Computed values

r2SCAN+D3(BJ) run on Ga8BiSe7 (gallium bismuth selenide) in P-3m1, No. 164, pair arrangement: intermediate finished: minimum distance between the two bismuth atoms = 5.036 Å
r2SCAN+D3(BJ) run on Ta4BiS7 in C2/m, close pair (remark: doubtful: the cells may differ in a second way, such as a distortion that only some of them made, so their differences needn't come from the stated change) finished: minimum distance between the two bismuth atoms = 4.508 Å
PBEsol run on Sc7BiTe2Se2 in P1, No. 1, close dopant pair finished: minimum distance between the two bismuth atoms = 4.199 Å
r2SCAN run on Mg7BiTe8 (magnesium bismuth telluride) in Cm, No. 8, close dopant pair finished: minimum distance between the two bismuth atoms = 5.936 Å